Calculated properties

amorphous HfO2 with 6.7 OH per nm², etch step HF(g) → F (on 1 Hf) + H (on 1 O) (HF splitting its H-F bond, starting over Hf and O), 1.19 nm² cell / RPBE//r2SCAN+rVV10 (remark: not checked against measurements; one patch of a glass that a learned potential made) / energy barrier from the adsorbed state 0.46 eV / transition-state energy vs. reactants at infinite separation -0.09 eV / activation barrier in the reverse direction 0.23 eV
a-Si₂N₂O with mixed termination (1.7 NH₂ + 3.4 OH + 3.4 NH per nm²), reaction aniline → NHPh* + H* (by N-H scission, opening one of the surface's Si-N bonds), 1.18 nm² cell / r2SCAN+rVV10 (remark: this method missed its lab check on barriers; its edge-sharing tetrahedra may be unusually reactive; one patch of a glass that a learned potential made; the slab has a lower form) / reaction barrier from the adsorbed state 1.71 eV / E_TS − E(separated reactants) 0.87 eV
(3 NH₂ + 1 NH₃) per 4 top Al atoms on AlN(0001), reaction Hacac → C5H7O2* + H* (Hacac = acetylacetone (enol)), 1.00 nm² cell / HSE06-D3(BJ)//r2SCAN+rVV10 (remark: r2SCAN+rVV10 missed its lab check on barriers; from a constrained structure, not a true saddle; the polar slab has an unscreened field) / reaction barrier from the adsorbed state 0.57 eV / E_TS − E(separated reactants) 0.00 eV
amorphous InGaZnO₄ with a surface OH concentration of 6.9 per nm², reaction O-H* + O-AlMe2* → (O)2AlMe* + CH4 (later ligand exchange; following O-H* + AlMe3 → O-AlMe2* + CH4; the grafted Al is bonded to one O and one OH of the surface), 1.16 nm² cell / RPBE//r2SCAN+rVV10 (remark: r2SCAN+rVV10 missed its lab check on barriers; one patch of a glass that a learned potential made) / energy barrier 1.35 eV / barrier for the back reaction of the adsorbed products 1.90 eV
dimerized Si(100)-(2×1) with one terminal Si-F bond per dimer atom, etch step (*Ge)2(*SiF)SiF + HF(g) → (*Ge)(*SiF)SiF2 + *GeH (HF breaking the Si-Ge back bond; Ge in place of two of the site's Si neighbours), 1.18 nm² cell / HSE06-D3(BJ)//r2SCAN+rVV10 (remark: r2SCAN+rVV10 missed its lab check on barriers) / activation energy E_a with respect to the adsorbed reactant state 1.57 eV / relative TS energy (separated reactants = 0) 1.26 eV / backward activation energy E_a,b 1.71 eV
α-cristobalite SiO₂(101) with a single-silanol density of 4.9 × 10^14 cm⁻², etch step (*CH2)(*O)2SiF + HF(g) + H2O(g) → (*O)2SiF2 + *CH3 + H2O(g) (HF breaking the Si-C back bond, with H2O as the proton's relay; CH2 in place of one of the site's O neighbours), 1.63 nm² cell / HSE06-D3(BJ)//r2SCAN+rVV10 (remark: r2SCAN+rVV10 missed its lab check on barriers) / energy barrier from the adsorbed state 2.35 eV / transition-state energy vs. reactants at infinite separation 1.10 eV / E_TS − E_products(ads) 1.99 eV
amorphous SrTiO3, reaction Ti-O + H2O → Ti-OH + H-O of one molecule with one Ti-O bond, at one 1.87 Å bond picked as typical, with the attacked Ti bonded to 4 O, and the leaving O to 2 Ti and 2 Sr at angles of 89°, 91° and 136° to the bond / r2SCAN on r2SCAN+rVV10 geometries (remark: barely checked against measurements; a learned potential made the glass; other bonds change too; probably about 0.2 eV too low, to judge by coupled cluster on molecules; the search is unsure in glasses with a metal; includes the molecule's move from another atom, where it may react more easily; leaves out any barrier to the bond's final parting; a higher saddle may lie on the way) / activation energy relative to the molecule's lowest-energy state next to the bond 0.40 eV
α-AlF₃(01-12) + 1 AlF₃, ligand transfer F* + AlH(CH3)2 → H* + AlF(CH3)2, which hands H to the added Al atom (originally bonded to 5 F), 1.92 nm² cell / rev-vdW-DF2//r2SCAN+rVV10 (remark: r2SCAN+rVV10 missed its lab check on barriers; a lower path may exist; no saddle was found; the barrier may be largely the molecule's release from another site) / energy barrier from the adsorbed state 1.94 eV
bare Pt(111), reaction HfI4 → HfI3* + I*, 1.07 nm² cell / optB88-vdW//r2SCAN+rVV10 (remark: r2SCAN+rVV10 missed its lab check on barriers; its electronic state is in doubt) / reaction barrier from the adsorbed state 0.07 eV / E_TS − E(separated reactants) -3.54 eV
amorphous Al2O3 with 7.2 OH per nm², reaction OH* + Si(nBu)(OH)3 → C4H11O3Si* + H2O (Si(nBu)(OH)3 = butyltrihydroxysilane), 1.11 nm² cell / ωB97M-V//r2SCAN+rVV10 (remark: r2SCAN+rVV10 missed its lab check on barriers; one patch of a glass that a learned potential made; the slab has a lower form) / reaction barrier from the adsorbed state 0.70 eV / E_TS − E(separated reactants) -1.32 eV
Nb (110) surface, no adsorbates, etch step SF6(g) → 5 F (each on 3 Nb) + SF (on 3 Nb) (SF6 breaking its S-F bond), 1.23 nm² cell / r2SCAN+rVV10 (remark: not checked against measurements) / energy barrier from the adsorbed state 0.03 eV / transition-state energy vs. reactants at infinite separation -0.20 eV / activation barrier in the reverse direction 15.86 eV / E_a,overall (largest rise from any state to a later one) 0.03 eV
clean 2×1 surface of pseudomorphic Si₀.₅Ge₀.₅(001) with the Si in-plane lattice parameter (in-plane strain −2.0%), reaction AsH3(g) → AsH2* + H* (dissociative adsorption; AsH2 goes to the Ge atom and H to the Si atom) at the two atoms of one dimer (bare Si and bare Ge), 2.36 nm² cell / RPBE//r2SCAN+rVV10 (remark: r2SCAN+rVV10 missed its lab check on barriers; a higher saddle may lie on the way; one random arrangement of the alloy; the adsorbed state is at another site) / energy barrier measured from the adsorbed state 1.07 eV
La₂O₃ (0001) (hexagonal, hydroxylated, 10.0 OH/nm²), reaction O-H* + AlMe2(OiPr) → O-AlMe(OiPr)* + CH4 (first ligand exchange), 1.20 nm² cell / rev-vdW-DF2//r2SCAN+rVV10 (remark: r2SCAN+rVV10 missed its lab check on barriers; a higher saddle may lie on the way) / energy barrier measured from the adsorbed state 0.81 eV / saddle-point energy relative to the separated reactants -1.74 eV / barrier for the back reaction of the adsorbed products 1.78 eV
a-Si₃N₄ slab terminated by NH₂ (4.3 nm⁻²) and NH (4.3 nm⁻²), reaction [C2H3O2]* + Hf(OtBu)4 → OtBu* + [C2H3O2]Hf(OtBu)3 (Hf(OtBu)4 = tetrakis(tert-butoxo)hafnium) at a full inhibitor layer of acetic acid (bound by AcOH + NH2* → C2H3O2* + NH3; 4.3 per nm²), less one molecule per cell,, 1.16 nm² cell / HSE06-D3(BJ)//r2SCAN+rVV10 (remark: not checked against measurements; an unconfirmed saddle; crowded by its periodic images; its edge-sharing tetrahedra may be unusually reactive; one patch of a glass that a learned potential made; the slab has a lower form) / reaction barrier from the adsorbed state 3.43 eV
otherwise H-covered 4H-SiC(11-20), reaction H(g) + NH2* → NH* + H2(g) (abstraction by a radical) at a surface Si atom, a neighbouring C bears H, 1.07 nm² cell / rev-vdW-DF2//r2SCAN+rVV10 (remark: r2SCAN+rVV10 missed its lab check on barriers) / energy barrier measured from the adsorbed state 0.36 eV / saddle-point energy relative to the separated reactants 0.24 eV / barrier for the back reaction of the adsorbed products 0.26 eV / overall energy barrier including desorption (largest rise from any state to a later one) 0.36 eV
model native oxide of Mo: a-MoO₃, 4.1 OH nm⁻², reaction O-H* + Hf(MeCp)2Me(OMe) → O-Hf(MeCp)2(OMe)* + CH4 (Hf(MeCp)2Me(OMe) = methoxo(methyl)bis(methylcyclopentadienyl)hafnium), 1.46 nm² cell / rev-vdW-DF2//r2SCAN+rVV10 (remark: r2SCAN+rVV10 missed its lab check on barriers; a lower, reacted state exists; an electron probably moves on adsorption; from a constrained structure, not a true saddle; one patch of a glass that a learned potential made) / reaction barrier from the adsorbed state 0.74 eV
bare TiN(100), reaction Mo(PhEt)2 → Mo(PhEt)* + PhEt* (Mo(PhEt)2 = bis(ethylbenzene)molybdenum) at a full inhibitor layer of pyridine (bound by pyridine → C5H4N* + ½ H2; 4.5 per nm²), less one molecule per cell,, 1.78 nm² cell / rev-vdW-DF2//r2SCAN+rVV10 (remark: not checked against measurements; from a constrained structure, not a true saddle) / reaction barrier from the adsorbed state 5.39 eV
hydrogen-terminated germanium (110) with one Ge-H bond per top-layer atom, etch step (*Ge)(*GeH)2GeF + HCl(g) → (*Ge)(*GeH)GeClF + *GeH2 (HCl breaking the Ge-Ge chain bond), 1.36 nm² cell / r2SCAN+rVV10 (remark: this method missed its lab check on barriers) / activation energy E_a with respect to the adsorbed reactant state 1.91 eV / relative TS energy (separated reactants = 0) 1.57 eV / backward activation energy E_a,b 1.30 eV
hydroxylated monoclinic ZrO2(-111), with 4.5 bridging OH per nm², carrying the product of O-H* + Ru(tmm)(CO)3 → O-Ru(CO)3(tmm·H)*, reaction Ru(CO)3(tmm·H)* + H2 → Ru(CO)2(tmm·H)(H2)* + CO, 1.33 nm² cell / optB88-vdW//r2SCAN+rVV10 (remark: not checked against measurements; a lower path may exist; the ligand could probably leave far faster unaided) / reaction barrier from the adsorbed state 0.92 eV / E_TS − E(separated reactants) 0.76 eV
H-precovered Si(001)-(2×1), reaction site excepted, with one Sb atom as the nearest non-bonded top-layer neighbour of like type, reaction Cl* + H* → HCl(g) (recombinative desorption) at neighbouring atoms of two dimers in one row (Si-Cl and Si-H), no H on Sb, 2.36 nm² cell / HSE06-D3(BJ)//r2SCAN+rVV10 (remark: r2SCAN+rVV10 missed its lab check on barriers) / energy barrier 2.97 eV / barrier for the back reaction of the adsorbed products 0.04 eV / overall energy barrier including desorption (largest rise from any state to a later one) 3.16 eV
bare Cu(111), reaction OctSH → SH* + C8H17* (OctSH = 1-octanethiol), 1.48 nm² cell / optB88-vdW//r2SCAN+rVV10 (remark: r2SCAN+rVV10 missed its lab check on barriers) / reaction barrier from the adsorbed state 1.10 eV / E_TS − E(separated reactants) -0.37 eV
H-precovered GaN(0001), reaction CH3(g) + H* → CH4(g) (abstraction by a radical) at a surface Ga atom, H on three top atoms in four, 1.05 nm² cell / rev-vdW-DF2//r2SCAN+rVV10 (remark: r2SCAN+rVV10 missed its lab check on barriers) / energy barrier measured from the adsorbed state 0.73 eV / saddle-point energy relative to the separated reactants -0.20 eV / barrier for the back reaction of the adsorbed products 1.35 eV
OH-terminated amorphous Ta₂O₅ (4.7 OH nm⁻²), reaction O-H* + SiMe2(NMe2)2 → O-SiMe2(NMe2)* + HNMe2 (SiMe2(NMe2)2 = bis(dimethylamino)dimethylsilane), 1.27 nm² cell / r2SCAN+rVV10 (remark: this method missed its lab check on barriers; a lower path may exist; one patch of a glass that a learned potential made; the saddle may be that of another motion; the slab has a lower form) / reaction barrier from the adsorbed state 0.39 eV / E_TS − E(separated reactants) -1.03 eV